Computed values

## CdTe in P$\bar{3}$m1, No. 164
r2SCAN+rVV10 results
elastic shear modulus: 10 GPa
modulus of elasticity: 26.1 GPa
measured: CdTe (F-43m): shear modulus 14.2 GPa; CdTe (cubic, F-43m): Young's modulus 36.52 GPa

## VOs in Pm-3m
DFT (r2SCAN) results
elastic shear modulus: 142 GPa
modulus of elasticity: 367 GPa